Computed values

[PBE+D3(BJ)] CdSnS2 in R3m, -0.75% uniaxial strain along [1-100]: mean transverse strain ε_trans = 0.281 %